Simulation summary

CuPdO2 (space group Pmna, orthorhombic), temperature: 300, mass of: O, mass: 40.0 / Boltzmann equation in r2SCAN+U, with O's mass set to 40 (remark: without scattering by spins) / mean lattice thermal conductivity at 300 K by the Boltzmann equation in r2SCAN+U, with one element's mass changed: 40.01 W/(m K) / lattice thermal conductivity in its best direction at 300 K by the Boltzmann equation in r2SCAN+U, with one element's mass changed: 43.31 W/(m K) / lattice thermal conductivity in its worst direction at 300 K by the Boltzmann equation in r2SCAN+U, with one element's mass changed: 36.22 W/(m K) / ratio of the best direction's lattice thermal conductivity to the worst's at 300 K by the Boltzmann equation in r2SCAN+U, with one element's mass changed: 1.20 / mean lattice thermal conductivity with one isotope of each element at 300 K by the Boltzmann equation in r2SCAN+U, with one element's mass changed: 41.20 W/(m K) / lattice thermal conductivity along a at 300 K by the Boltzmann equation in r2SCAN+U, with one element's mass changed: 36.22 W/(m K)